Simulation summary

## 4H-SnS2, neutral point defect V_S (site 1 of 2), 24-atom cell, S-rich growth conditions
PBE+D3(BJ) results
formation enthalpy: 1.85 eV

## wurtzite AlSb [P63mc], (10-10) surface, 15.2 Å film
PBE results
surface formation energy: 0.47 J/m^2